{"compound": "tetragonal Sr2HfPbO6", "space_group": "P4/mmm, No. 123", "system": "at p = 6 GPa", "method": "PET-OMat-S (machine-learned potential)", "G_H [GPa]": 81.61, "modulus of elasticity (Hill average) [GPa]": 209.8, "C11 [GPa]": 268.6, "C12 [GPa]": 139.4, "C13 [GPa]": 82.54, "C33 [GPa]": 320.9}
{"compound": "In3AlN4", "space_group": "P3m1", "method": "PET-OMAD-S (machine-learned potential)", "G_H [GPa]": 56.02, "modulus of elasticity (Hill average) [GPa]": 148.6, "C11 [GPa]": 216.8, "C12 [GPa]": 105.6, "C13 [GPa]": 94.86, "C33 [GPa]": 263.1}
{"compound": "hexagonal MoIr9", "space_group": "P-6m2, No. 187", "method": "PET-OMat-S (machine-learned potential)", "G_H [GPa]": 131.6, "modulus of elasticity (Hill average) [GPa]": 347.2, "C11 [GPa]": 550.3, "C12 [GPa]": 206.9, "C13 [GPa]": 200.7, "C33 [GPa]": 570.5}
{"compound": "Pb2CGe", "space_group": "P-4m2", "method": "MACE-MPA-0 (machine-learned potential)", "G_H [GPa]": 17.25, "modulus of elasticity (Hill average) [GPa]": 46.82, "C11 [GPa]": 85.34, "C12 [GPa]": 34.15, "C13 [GPa]": 47.55, "C33 [GPa]": 63.06}
{"compound": "tetragonal GeS2", "space_group": "P42/nmc, No. 137", "method": "vdW-DF-cx", "G_H [GPa]": 20.89, "modulus of elasticity (Hill average) [GPa]": 53.36, "relative energy vs. the I-42d polymorph [meV atom⁻¹]": 10.52, "Poisson's ratio ν_H in the Hill approximation": 0.277, "lab value": "GeS2 (amorphous): shear modulus = 6.06 GPa (glass, listed for glass transition range), Young's modulus = 20 GPa"}
{"compound": "LiCdF3", "space_group": "Pm-3m", "method": "PET-MAD-S 1.6 (machine-learned potential)", "G_H [GPa]": 49.51, "modulus of elasticity (Hill average) [GPa]": 127.0, "C11 [GPa]": 191.0, "C12 [GPa]": 50.90, "C44 [GPa]": 39.14, "Poisson's ratio ν_H in the Hill approximation": 0.283}
{"compound": "half-Heusler YPdBi", "space_group": "F-43m", "method": "PET-OMat-S (machine-learned potential)", "G_H [GPa]": 38.69, "modulus of elasticity (Hill average) [GPa]": 98.62, "C11 [GPa]": 118.0, "C12 [GPa]": 50.30, "C44 [GPa]": 42.29, "Poisson's ratio ν_H in the Hill approximation": 0.275}
{"compound": "cubic BaSrTi2O6", "space_group": "Fm-3m, No. 225", "method": "LDA", "G_H [GPa]": 125.2, "modulus of elasticity (Hill average) [GPa]": 310.1, "C11 [GPa]": 361.6, "C12 [GPa]": 115.7, "C44 [GPa]": 126.7}
{"compound": "rhombohedral Sn6SbAs3", "space_group": "R-3m, No. 166", "method": "PET-OMat-S (machine-learned potential)", "G_H [GPa]": 5.35, "modulus of elasticity (Hill average) [GPa]": 15.26, "C11 [GPa]": 44.59, "C12 [GPa]": 34.93, "C13 [GPa]": 25.81, "C33 [GPa]": 44.93}
{"compound": "PbRuO3", "space_group": "Pm-3m", "system": "on the lattice of BaRuO3", "method": "PET-OMat-S (machine-learned potential)", "G_H [GPa]": 45.42, "modulus of elasticity (Hill average) [GPa]": 122.2, "C11 [GPa]": 184.6, "C12 [GPa]": 105.4, "C44 [GPa]": 49.80}
{"compound": "Cd6SSe5", "space_group": "R3", "method": "GGA-PBEsol", "G_H [GPa]": 15.30, "modulus of elasticity (Hill average) [GPa]": 41.88, "C11 [GPa]": 74.71, "C12 [GPa]": 45.46, "C13 [GPa]": 38.53}
{"compound": "trigonal AlGa2P3", "space_group": "P3m1, No. 156", "system": "keeping the AlGa2As3 lattice", "method": "MACE-MPA-0 (machine-learned potential)", "G_H [GPa]": 38.03, "modulus of elasticity (Hill average) [GPa]": 90.27, "C11 [GPa]": 103.2, "C12 [GPa]": 23.93, "C13 [GPa]": 17.90, "C33 [GPa]": 106.6}
{"compound": "hexagonal AlBNAs", "space_group": "P-6m2, No. 187", "method": "PET-OMat-S+D3(BJ) (machine-learned potential)", "G_H [GPa]": 39.41, "modulus of elasticity (Hill average) [GPa]": 100.4, "C11 [GPa]": 382.9, "C12 [GPa]": 144.4, "C13 [GPa]": 3.86, "C33 [GPa]": 28.15}
{"compound": "rhombohedral PbLaTi2O6", "space_group": "R32, No. 155", "method": "PET-OMat-S (machine-learned potential)", "G_H [GPa]": 31.10, "modulus of elasticity (Hill average) [GPa]": 88.05, "C11 [GPa]": 248.8, "C12 [GPa]": 169.4, "C13 [GPa]": 119.3, "C33 [GPa]": 258.3}
{"compound": "Ag2Ga2TeSe3", "space_group": "Fmm2", "method": "r²SCAN", "G_H [GPa]": 17.49, "modulus of elasticity (Hill average) [GPa]": 47.32, "Poisson's ratio ν_H in the Hill approximation": 0.353, "polycrystalline longitudinal elastic wave velocity v_l [km s⁻¹]": 3.670, "v_t (polycrystal) [km s⁻¹]": 1.751}
{"compound": "rock-salt InP", "space_group": "Fm-3m, No. 225", "method": "PET-OMAD-S (machine-learned potential)", "G_H [GPa]": 37.85, "modulus of elasticity (Hill average) [GPa]": 98.11, "ΔE relative to the ZB phase [meV atom⁻¹]": 182.9, "lab value": "InP (F-43m): shear modulus = 33 GPa, Young's modulus = 95 GPa (polycrystal)"}